First-principles data

| Formula | Space group | System | Method | Remark | Result | measured |
|---|---|---|---|---|---|---|
| AuCd | Pm3̄m | at the lattice parameters of AuZn | rVV10 | - | stiffness matrix element C44 96.75 GPa; Poisson's ratio νH in the Hill approximation 0.438 | unstrained AuCd (bcc, ordered, Pm-3m): C44 = 43.9 GPa (single crystal) |
| NaSrIn₃P₄ | P4̄3m | - | MACE-MPA-0 (machine-learned potential) | - | lowest optical phonon frequency at Γ (imaginary shown as negative) 51.67 cm^-1 | - |
| TaN | P63mc | - | PBE | without LO-TO splitting | highest optical phonon frequency at Γ 638 cm^-1 | - |
| B20 cobalt monogermanide | - | - | MACE-MPA-0 (machine-learned potential) | - | lowest optical phonon frequency at Γ (imaginary shown as negative) 127.5 cm^-1 | - |
| mullite-type Bi₂Al₄O₉ | - | shear strain of +6.75% between the [001] and [010] directions | PBEsol | - | average nearest-neighbor distance 1.853 Å; min. O–1NN distance 1.747 Å; maximum first-shell bond length around oxygen 2.171 Å | - |
| Sc₂InP₃ | P6̄m2 | at the lattice parameters of Sc₂GaP₃ | MS2 | - | calculated band gap 0.0 eV | - |
| Fe₅Mn₃ | Im3̄m | - | SCAN | - | density of states N(E) averaged over approximately EF ± 0.2 eV 0.930 states/eV per atom; electron spin polarization in an energy window around EF 40.29 %; maximum site-projected spin moment 2.340 Bohr magnetons | - |
| dihafnium sulfide | P6₃/mmc | P = 4 GPa | PBEsol | doubtful: the average over energy may be far from the value at the Fermi level itself, and can even change the other way | density of states N(E) averaged over approximately EF ± 0.2 eV 0.407 states/eV per atom | - |
| LiInSnO₄ | Pmc2₁ | - | r²SCAN | doubtful | mh* (harmonic average over directions) 2.976 m₀ | - |
| cesium platinum iodide | Fm3̄m | (111) biaxial strain, ε = +2.4% | SevenNet-0 (machine-learned potential) | - | strain energy 1.856 meV/atom; average in-plane normal stress (+ tensile, − compressive) 0.285 GPa | - |
| La₃RuAl₂O₉ | P4/mmm | - | PBEsol | - | V/N 11 Å^3/atom | - |
| Fe₂MnPd₃Ni₂ | Amm2 | - | PET-OMat-S (machine-learned potential) | not the ground state | formation energy per atom -0.1 eV/atom | - |